Calculated properties

SnReS2Se2 (space group Pm), at 4 gigapascals; DFT-LDA; electronic density of states near the Fermi level (within about 0.2 eV): 0.600 states/eV per atom
AuPd4 (space group R-3m); vdW-DF3-opt2; electronic density of states near the Fermi level (within about 0.2 eV): 1.776 states/eV per atom
Mn2CuCd (space group F-43m), at the lattice parameters of Mn2CuIn; DFT (PBEsol); electronic density of states near the Fermi level (within about 0.2 eV): 0.848 states/eV per atom; average v_F: 2.955 10⁵ m/s; spin polarization near the Fermi level: 2.21 %; largest local magnetic moment (spin contribution): 3.387 μ_B
CaLa2Zn6 (space group P6/mmm), uniaxially strained by -1.5% along [0001]; DFT (PBEsol); electronic density of states near the Fermi level (within about 0.2 eV): 0.765 states/eV per atom
Mo3GeSi5 (space group I4mm); MVS; electronic density of states near the Fermi level (within about 0.2 eV): 0.078 states/eV per atom
MgTiRh4Zn2 (space group P4/mmm); r2SCAN meta-GGA; electronic density of states near the Fermi level (within about 0.2 eV): 0.354 states/eV per atom
FeCo3Ge (space group Cmcm), at 6 gigapascals; DFT (PBEsol); electronic density of states near the Fermi level (within about 0.2 eV): 0.695 states/eV per atom; spin polarization near the Fermi level: -32.37 %; largest local magnetic moment (spin contribution): 2.654 μ_B
AlB2 (space group P6/mmm), uniaxially strained by +2% along [1-100]; DFT (PBEsol); electronic density of states near the Fermi level (within about 0.2 eV): 0.124 states/eV per atom; ΔE vs. the undeformed cell: 5.815 meV per atom; longitudinal stress in uniaxial tension (+) or compression (−): 10.61 GPa
Y4Al5Zn (space group Amm2), -0.5% uniaxial strain along [100]; r²SCAN+SOC; electronic density of states near the Fermi level (within about 0.2 eV): 0.716 states/eV per atom
SbAlB2P4 (space group P3m1), at the lattice parameters of GaAlB2P4; r2SCAN meta-GGA; electronic density of states near the Fermi level (within about 0.2 eV): 0.436 states/eV per atom
Al3Ni4 (space group I4/mmm); HSE06 hybrid DFT; electronic density of states near the Fermi level (within about 0.2 eV): 0.414 states/eV per atom
RuPtPdNi5 (space group P4/mmm); PBEsol+SOC; electronic density of states near the Fermi level (within about 0.2 eV): 1.596 states/eV per atom
ordered Mg0.875Zn0.125 (space group P-6m2), +1% [1-100] uniaxial strain, lateral dimensions fixed; DFT-LDA (remark: doubtful); electronic density of states near the Fermi level (within about 0.2 eV): 0.297 states/eV per atom
NiPtBi3 (space group P21/m), at 6 gigapascals; r2SCAN meta-GGA; electronic density of states near the Fermi level (within about 0.2 eV): 0.438 states/eV per atom
Mg3Pt2Ga4 (space group C2/m); optB88-vdW; electronic density of states near the Fermi level (within about 0.2 eV): 0.270 states/eV per atom
HfTiCoIn (space group P4mm), uniaxially strained by +2% along [110]; SOGGA; electronic density of states near the Fermi level (within about 0.2 eV): 1.196 states/eV per atom; average v_F: 2.141 10⁵ m/s; largest local magnetic moment (spin contribution): 0.000 μ_B
La2Ir3CuGa4 (space group P-4m2), (110) plane strained biaxially by -2%; optPBE-vdW; electronic density of states near the Fermi level (within about 0.2 eV): 0.721 states/eV per atom
Ba2Ag4CuGe3 (space group P-4m2); optB86b-vdW (remark: doubtful); electronic density of states near the Fermi level (within about 0.2 eV): 0.442 states/eV per atom
PtIrNi2Al4 (space group Amm2); r2SCAN meta-GGA; electronic density of states near the Fermi level (within about 0.2 eV): 0.342 states/eV per atom
monoclinic NbTe2 (space group C2/m); SCAN; electronic density of states near the Fermi level (within about 0.2 eV): 0.407 states/eV per atom
NiCu4Al5 (space group P3m1); DFT (PBEsol); electronic density of states near the Fermi level (within about 0.2 eV): 0.369 states/eV per atom
GeSiC (space group P-3m1), (0001) plane strained biaxially by -2.4%; GFN1-xTB (tight binding); electronic density of states near the Fermi level (within about 0.2 eV): 0.230 states/eV per atom; ΔE vs. the undeformed cell: 22.48 meV per atom; average in-plane stress (tensile positive): -7.631 GPa
CoNi2In (space group I-4m2); optB86b-vdW+SOC; electronic density of states near the Fermi level (within about 0.2 eV): 1.393 states/eV per atom; largest local magnetic moment (spin contribution): 1.259 μ_B; largest single-atom μ_orb (magnitude): 0.085 μ_B
Mn2Co5Pt (space group P4mm), (110) plane strained biaxially by +2%; DFT (PBEsol); electronic density of states near the Fermi level (within about 0.2 eV): 1.018 states/eV per atom; spin polarization near the Fermi level: -26.21 %; largest local magnetic moment (spin contribution): 3.334 μ_B; ΔE vs. the undeformed cell: 8.815 meV per atom; average in-plane stress (tensile positive): 6.031 GPa
Lu2CuN3 (space group Immm); PBEsol+U; electronic density of states near the Fermi level (within about 0.2 eV): 0.449 states/eV per atom
Nb2WSe6 (space group C2/m); r²SCAN+SOC (remark: doubtful); electronic density of states near the Fermi level (within about 0.2 eV): 0.279 states/eV per atom
LuFeSi (space group P4/nmm); r2SCAN meta-GGA; electronic density of states near the Fermi level (within about 0.2 eV): 0.675 states/eV per atom; G_H: 71.83 GPa; E_VRH: 179.0 GPa; polycrystalline Poisson's ratio ν (Hill average): 0.246; polycrystalline longitudinal sound velocity: 4.953 km/s; transverse wave speed c_T in a polycrystalline solid: 2.875 km/s
Ti2RuFeO6 (space group Cm); r2SCAN meta-GGA; electronic density of states near the Fermi level (within about 0.2 eV): 0.129 states/eV per atom; spin polarization near the Fermi level: -62.45 %; largest local magnetic moment (spin contribution): 3.690 μ_B
Co2InAg3Cu4 (space group Amm2); mTASK; electronic density of states near the Fermi level (within about 0.2 eV): 0.398 states/eV per atom; spin polarization near the Fermi level: -29.89 %; largest local magnetic moment (spin contribution): 2.068 μ_B
CoCu3 (space group P4/nmm); DFT (PBEsol); electronic density of states near the Fermi level (within about 0.2 eV): 0.580 states/eV per atom; spin polarization near the Fermi level: -44.37 %; magnetocrystalline anisotropy per atom (positive favours an easy axis over an easy plane): -0.055 meV per atom; magnetocrystalline anisotropy constant K (K > 0 for an easy axis): -0.795 MJ/m³; orbital moment of the most magnetic element: 0.060 μ_B; G_H: 70.90 GPa
Ta2Ti3C2N3 (space group P3m1); vdW-DF3-opt2; electronic density of states near the Fermi level (within about 0.2 eV): 0.810 states/eV per atom
FeNi5 (space group P4/mmm), +3% biaxial strain in the (001) plane, other dimensions held; r2SCAN meta-GGA; electronic density of states near the Fermi level (within about 0.2 eV): 1.018 states/eV per atom; spin polarization near the Fermi level: -69.64 %; largest local magnetic moment (spin contribution): 2.962 μ_B